Calculated properties

[ωB97M-V//r²SCAN+rVV10] ScF3(100) at its fivefold site, ligand transfer F* + AlCl2(CH3) → Cl* + AlFCl(CH3), which hands Cl to a top Sc atom (originally bonded to 5 F), 1.62 nm² cell (remark: not checked against measurements): energy of the most strongly bound state found relative to the separated reactants = -3.51 eV, reaction energy from the deepest bound state found to the separated products = 3.25 eV
[HSE06-D3(BJ)//r²SCAN+rVV10] ZnF2(110), ligand transfer F* + SiCl4 → Cl* + SiFCl3, which hands Cl to a top Zn atom (originally bonded to 5 F), A = 1.65 nm² per surface cell (remark: not checked against measurements): energy of the most strongly bound state found relative to the separated reactants = -1.58 eV, reaction energy from the deepest bound state found to the separated products = 0.85 eV
[RPBE//r²SCAN+rVV10] CuCl(110), ligand transfer Cl* + Al(CH3)3 → CH3* + AlCl(CH3)2, which hands CH3 to a top Cu atom (originally bonded to 3 Cl), A = 1.60 nm² per surface cell (remark: not checked against measurements; the whole slab distorted, so it may not be the real surface): energy of the most strongly bound state found relative to the separated reactants = 0.17 eV
[RPBE//r²SCAN+rVV10] α-AlF3(11-20), ligand transfer F* + Sn(acac)2 → acac* + SnF(acac), which hands acac to a top Al atom (originally bonded to 5 F), 1.39 nm² cell (remark: not checked against measurements): energy of the most strongly bound state found relative to the separated reactants = -1.94 eV, reaction energy from the deepest bound state found to the separated products = 0.76 eV
[r²SCAN+rVV10] fluorinated m-ZrO2(-111), F areal density 18.0 × 10¹⁴ cm⁻², ligand transfer F* + HBr → Br* + HF, which hands Br to a top Zr atom (originally bonded to 5 F and 3 O), A = 1.33 nm² per surface cell (remark: not checked against measurements; the starting site has a lower form; the surface is metastable, as it has a lower form): energy of the most strongly bound state found relative to the separated reactants = -0.46 eV
[ωB97M-V//r²SCAN+rVV10] InF3(01-12), ligand transfer F* + SnCl4 → Cl* + SnFCl3, which hands Cl to a top In atom (originally bonded to 6 F), A = 1.17 nm² per surface cell (remark: not checked against measurements): energy of the most strongly bound state found relative to the separated reactants = -1.67 eV, reaction energy from the deepest bound state found to the separated products = 1.69 eV
[HSE06-D3(BJ)//r²SCAN+rVV10] amorphous HfO2 with 6.7 F per nm², ligand transfer F* + BBr3 → Br* + BFBr2, which hands Br to a top Hf atom (originally bonded to 5 F and 1 O), 1.19 nm² cell (remark: not checked against measurements; one patch of a glass that a learned potential made; the surface is metastable, as it has a lower form): energy of the most strongly bound state found relative to the separated reactants = -2.05 eV, reaction energy from the deepest bound state found to the separated products = 1.55 eV
[rev-vdW-DF2//r²SCAN+rVV10] fivefold site of GaF3(01-12), ligand transfer F* + AlCl3 → Cl* + AlFCl2, which hands Cl to a top Ga atom (originally bonded to 5 F), A = 2.01 nm² per surface cell (remark: not checked against measurements): energy of the most strongly bound state found relative to the separated reactants = -2.70 eV
[ωB97M-V//r²SCAN+rVV10] YF3(010), ligand transfer F* + HCl → Cl* + HF, which hands Cl to a top Y atom (originally bonded to 8 F), 1.66 nm² cell (remark: not checked against measurements): energy of the most strongly bound state found relative to the separated reactants = -0.78 eV, reaction energy from the deepest bound state found to the separated products = 0.87 eV
[RPBE//r²SCAN+rVV10] β-ZrF4(100) with one added ZrF4 unit, ligand transfer F* + HBr → Br* + HF, which hands Br to the added Zr atom (originally bonded to 6 F), 1.54 nm² cell (remark: not checked against measurements): energy of the most strongly bound state found relative to the separated reactants = 0.00 eV, reaction energy from the deepest bound state found to the separated products = 0.39 eV
[HSE06-D3(BJ)//r²SCAN+rVV10] am-Al2O3 with 7.2 F per nm² of surface, ligand transfer F* + B(CH3)3 → CH3* + BF(CH3)2, which hands CH3 to a top Al atom (originally bonded to 2 O and 2 F), A = 1.11 nm² per surface cell (remark: not checked against measurements; one patch of a glass that a learned potential made; the surface is metastable, as it has a lower form): energy of the most strongly bound state found relative to the separated reactants = -0.63 eV, reaction energy from the deepest bound state found to the separated products = 0.83 eV
[HSE06-D3(BJ)//r²SCAN+rVV10] fluorinated wurtzite ZnO(10-10), with 11.9 F per nm², ligand transfer F* + SiCl2(CH3)2 → Cl* + SiFCl(CH3)2, which hands Cl to a top Zn atom (originally bonded to 4 F and 1 O), 1.34 nm² cell (remark: not checked against measurements; the surface is metastable, as it has a lower form): energy of the most strongly bound state found relative to the separated reactants = -1.68 eV, reaction energy from the deepest bound state found to the separated products = 0.66 eV
[rev-vdW-DF2//r²SCAN+rVV10] fluorinated β-Ga2O3(010), with 11.6 F per nm², ligand transfer F* + AlH(CH3)2 → H* + AlF(CH3)2, which hands H to a top Ga atom (originally bonded to 3 F and 2 O), 1.37 nm² cell (remark: not checked against measurements; the surface is metastable, as it has a lower form): energy of the most strongly bound state found relative to the separated reactants = -3.11 eV, reaction energy from the deepest bound state found to the separated products = 1.82 eV